Computed values

A random distribution of Pd on the Ir sublattice of cubic Ir (iridium) (Fm3̄m) (12.0 per 100 lattice sites) was studied in PBEsol, where its density of states at the Fermi level equals 0.99 states/(eV atom).